Computed values

formula; symmetry; functional; remark; spin magnetic moment μS on the iron atom [Bohr magnetons]
beta-FeSe; P4/nmm; HSE06+D3; "D3 may have made this false; it relaxed far from the starting structure"; 3.38